DFT results

formula & system & theory & remark & lower limit of log10 of the uptake rate on TiC(100) over that on SiO2 (150 °C) & lower limit of log10 of the uptake rate on TiC(100) over that on SiO2 (250 °C) & lower limit of log10 of the uptake rate on TiC(100) over that on SiO2 (350 °C) & upper limit of log10 of the uptake rate on TiC(100) over that on SiO2 (150 °C) & upper limit of log10 of the uptake rate on TiC(100) over that on SiO2 (250 °C) & upper limit of log10 of the uptake rate on TiC(100) over that on SiO2 (350 °C) \\
\hline
bare (100) face of TiC vs. amorphous SiO$_{2}$ with 4.1 OH per nm² & initial uptake of RuO4 with no inhibitor, precursor supplied at 10 Pa & transition-state theory on optB88-vdW//r²SCAN+rVV10 (no better than guessing on published processes) & r2SCAN+rVV10 missed its lab check on sticking probabilities; first steps on ideal surfaces, not a film's selectivity; one patch of a glass that a learned potential made; the limits are for a further step that takes 1 s or no time; the slab has a lower form; this approach missed its lab check on selectivity; uptake on TiC(100) may be too high & 10.1 & 9.0 & 8.2 & 22.2 & 21.1 & 20.3 \\